[MACE-MPA-0 (machine-learned potential)] tetragonal NbBiBa₂O₆ (P4/mmm, No. 123) (remark: without LO-TO splitting): highest zone-center phonon frequency = 671 cm-1
[Stillinger-Weber (force field)] CdHg2ZnS4 (Cm), +1.5% shear strain between [010] and [100]: energy relative to the unstrained cell = 0.359 meV/atom, shear stress = 0.336 GPa
[PBEsol] monoclinic ordered Sn₀.₅Si₀.₅O₂ (P2₁, No. 4), (001) biaxial strain, ε = +2%: lattice constant a = 5.361 Å, lattice constant b = 9.029 Å, lattice constant c = 5.283 Å, density = 3.157 g/cm³, mean distance to the nearest neighbour = 1.677 Å, shortest distance from Si to its first shell of neighbours = 1.615 Å
[PBEsol] MoGe2 (Pnma), +3.6% uniaxial strain along [100], other dimensions held: density of states within about 0.4 eV of the Fermi level = 0.173 states/eV per atom, energy relative to the unstrained cell = 17.55 meV/atom, uniaxial stress, positive in tension = 9.804 GPa
[PBE] tetragonal Al₂CuNi (P4/mmm, No. 123), (001) biaxial strain, ε = +3%: density of states within about 0.2 eV of the Fermi level = 0.264 states/eV per atom, mean Fermi velocity = 8.766 10⁵ m/s, energy relative to the unstrained cell = 9.243 meV/atom, mean in-plane stress, positive in tension = 3.774 GPa
[PBE] tetragonal ZrSrO₃ (P4mm, No. 99): calculated smallest direct gap = 3.702 eV
[GFN1-xTB (tight binding)] rhombohedral NbTi₄N₅ (R-3m, No. 166): lowest optical phonon at the zone centre (negative if imaginary) = 67.91 cm⁻¹
[PBEsol] monoclinic ordered Hf₀.₄Ti₀.₆N (C2/m, No. 12), (001) biaxial strain, ε = +1%: volume = 10 Å³/atom